Computed values

Formula, Symmetry, System, Theory, Remark, Result
monoclinic Nb₄Pt, "C2/m, no. 12", -, r²SCAN+SOC, -, density of states within about 0.4 eV of the Fermi level 0.815 states/eV per atom
rhombohedral Rb₃K₃TeS₂Se₃, "R3, no. 146", "+1.5% uniaxial deformation along [11̄00], cell otherwise fixed", DFT (r2SCAN), without LO-TO splitting, highest zone-center phonon frequency 359 cm-1
triclinic NbIO₄F₂, "P1, no. 1", -, rVV10, doubtful, mean electron effective mass 1.05 m_e
orthorhombic GeSiC, "Imm2, no. 44", -, DFT-PBEsol, -, volume 14.1 Å³/atom
orthorhombic Mg₂Hg₂SSeTe₂, "Cmm2, no. 35", -, DFT-PBEsol, -, formation energy -0.59 eV/atom
tetragonal aluminum phosphide, "P4₂/mnm, no. 136", ε_biax = -3% in the (100) plane, DFT-PBEsol, without LO-TO splitting, highest zone-center phonon frequency 474 cm-1
orthorhombic Al₆PAs₅, "C222, no. 21", -, DFT (LDA), -, theoretical smallest direct gap 1.387 eV
tetragonal ordered W₀.₅Mo₀.₅Pt, "P4/mmm, no. 123", -, DFT-PBEsol, -, elastic constant C13 219.3 GPa; elastic constant C33 503.6 GPa; elastic constant C44 205.2 GPa; Poisson's ratio (Hill average) 0.281; longitudinal speed of sound in a polycrystal 5.337 km/s; transverse speed of sound in a polycrystal 2.944 km/s
hexagonal Zr₅NbC₂N₄, "P6̄m2, no. 187", -, PET-OMAD-S (machine-learned potential), -, bulk modulus 226 GPa
rhombohedral hafnium disulfide, "R3̄m, no. 166", pressurized to 1 GPa, HSE06+D3, -, theoretical smallest direct gap 2.918 eV
Cu2CdPbS2Se2, C2, -, DFT (r2SCAN), -, volume 23.7 Å³/atom
MgCd2Zn3O6, R3, -, DFT (r2SCAN), -, hole mass (harmonic mean over directions) 0.623 m_e
In2GaNSb2, P3m1, -, OFR2, -, density of states within about 0.2 eV of the Fermi level 0.202 states/eV per atom
CaMn2P2, P-3m1, +0.75% uniaxial strain along [0001], HISS, doubtful, volume 21.3 Å³/atom
trigonal BaSrAg₂Sb₂, "P3̄m1, no. 164", -, CAM-B3LYP, -, theoretical smallest direct gap 3.197 eV
Na2HfCl2Br4, C2/m, -, DFT (r2SCAN), -, density 3.724 g/cm³; mean distance to the nearest neighbour 2.593 Å; lattice constant b 7.518 Å; lattice constant c 6.964 Å; β of the conventional cell 120.5 °; mean distance from the Na site to its 5 nearest neighbours 2.966 Å
tetragonal Ag₂AuTlTiS₄, "P4̄2m, no. 111", -, DFT-PBEsol, -, mean electron effective mass 0.94 m_e
rhombohedral MgZn₄SSe₄, "R3m, no. 160", -, HLE16, -, hole mass (harmonic mean over directions) 0.579 m_e
zinc-blende Si₀.₅Ge₀.₅, -, pressurized to 1.5 GPa, hybrid DFT (HSE06), -, theoretical smallest direct gap 2.809 eV
tetragonal Sn₂GeSiAs₄, "I4̄2m, no. 121", -, BEEF-vdW, -, density of states within about 0.2 eV of the Fermi level 0.447 states/eV per atom
tetragonal Na₂CdGeSe₄, "I4̄, no. 82", -, r²SCAN+D3(BJ)-ATM, doubtful: it includes the strain energy of another functional's geometry, formation energy -0.84 eV/atom
trigonal InGa₂Al₃Sb₆, "P3m1, no. 156", "under biaxial strain of +2% in the (112̄0) plane, other dimensions fixed", DFT (r2SCAN), -, mean distance to the nearest neighbour 2.715 Å; shortest distance from Ga to its first shell of neighbours 2.702 Å; longest distance from Ga to its first shell of neighbours 2.733 Å
MnNi5, Cmmm, +1.12% shear strain between [100] and [010], DFT (r2SCAN), -, density of states within about 0.2 eV of the Fermi level 0.669 states/eV per atom; spin polarisation near the Fermi level -55.21 %; largest spin moment on one atom 3.617 μB; energy relative to the unstrained cell 0.627 meV/atom; shear stress 1.618 GPa
tetragonal Cs₂MoF₅, "P4/mmm, no. 123", ε_biax = +1.5% in the (001) plane, DFT (r2SCAN), not the ground state; without LO-TO splitting, highest zone-center phonon frequency 500 cm-1